[HSE06] Nb6CS7 (Pm), far pair: calculated energy gap between occupied and unoccupied states = 0.083 eV
[r2SCAN] NbAlSrO5 (C2/c, no. 15), titanium-for-niobium substitution, 1 out of 4: unit cell dimension a = 6.859 Å, cell length b = 9.116 Å, c-axis length = 7.430 Å, average distance from the dopant site to its 6 nearest neighbors = 1.953 Å, ΔV/V (per-atom volumes) = -0.480 %
[HSE06] (11-20)-oriented ZnO surface (R3m, no. 160), 9.7 Å thin film: E_surf = 1.02 J/m2
[r2SCAN] NiNa3F6 (P21/c, no. 14), oxygen-for-fluorine substitution (site 2 of 3), 1 out of 24: substitution energy = 3.18 eV
[DD-r2SCANH] Zn3Mg3S4Se2 (Cm, no. 8), arsenic-for-selenium substitution (next to 2 Mg and 2 Zn), 1 out of 6: calculated energy gap between occupied and unoccupied states = 2.164 eV, total magnetic moment per cell = 1 μB, maximum spin magnetic moment on a single atom = 0.359 μB
[PBEsol] AlAuNb (P-6m2, no. 187): E_form = -0.28 eV atom⁻¹
[HSE06] NaRb2P (P63/mmc, no. 194): calculated maximum bandgap in the neighbourhood of the Fermi energy = 0.857 eV, calculated energy gap between occupied and unoccupied states = 0.857 eV
[PBEsol] (11-20)-oriented SnAgCsCl6 surface (P312, no. 149), 6.8 Å thin film: calculated lowest direct bandgap = 1.631 eV